Calculated properties

O vacancy capturing one H in amorphous In-Sn-O (In:Sn = 9:1), over 8 sampled electron-trap-capable sites, E_C − E_F = 0 eV by HISS (remark: a learned potential made the glass; not checked against measurements) → fraction of sites with stable charge state +1 100 %
amorphous tin zinc oxide (Sn:Zn = 1:1 in atomic ratio) with interstitial hydrogen, over 16 sampled electron-trap-capable sites, E_C − E_F = 0 eV by HSE06 (relaxed in HSE06) (remark: a learned potential made the glass; not checked against measurements) → fraction of sites with stable charge state +1 100 %